{"compound": "Ag3AsO4", "space_group": "P-43n", "method": "MS-PBEl", "electronic DOS in a window of about ±0.4 eV centered on the Fermi energy [states/eV per atom]": 0.311}
{"compound": "6H-BaFeO3", "system": "S substituting for O (site 2 of 2), 1-in-18 replacement", "method": "r2SCAN+rVV10", "electronic DOS in a window of about ±0.4 eV centered on the Fermi energy [states/eV per atom]": 0.247, "near-EF spin polarization [%]": -83.51, "M_tot per cell [Bohr magnetons]": 20, "largest local magnetic moment (spin contribution) [Bohr magnetons]": 3.777}
{"compound": "Nb2Mn2Ni2AlGa", "space_group": "P-4m2", "method": "HSE12", "remark": "doubtful: the run may have ended in a false, metastable or unconverged electronic or spin state", "electronic DOS in a window of about ±0.4 eV centered on the Fermi energy [states/eV per atom]": 0.451}
{"compound": "C4Mo2SiTi", "space_group": "P3m1", "system": "neutral vacant Ti site, simulation box of 32 atoms", "method": "r2SCAN meta-GGA", "electronic DOS in a window of about ±0.4 eV centered on the Fermi energy [states/eV per atom]": 0.300}
{"compound": "GaMgNiSr", "space_group": "R3m", "method": "GGA-PBEsol", "electronic DOS in a window of about ±0.4 eV centered on the Fermi energy [states/eV per atom]": 0.646}
{"compound": "CaAl2Si2", "space_group": "P63/mmc", "system": "neutral Si vacancy, 30-atom cell", "method": "HSE06 hybrid DFT", "electronic DOS in a window of about ±0.4 eV centered on the Fermi energy [states/eV per atom]": 0.199}
{"compound": "Bi2La8Sb5Si", "space_group": "I-42d", "system": "far configuration", "method": "HSE06 hybrid DFT", "electronic DOS in a window of about ±0.4 eV centered on the Fermi energy [states/eV per atom]": 0.377}
{"compound": "Au2Nb2Rh", "space_group": "Immm", "system": "neutral antisite Nb on the Rh sublattice, simulation box of 35 atoms", "method": "HSE06 hybrid DFT", "electronic DOS in a window of about ±0.4 eV centered on the Fermi energy [states/eV per atom]": 0.605}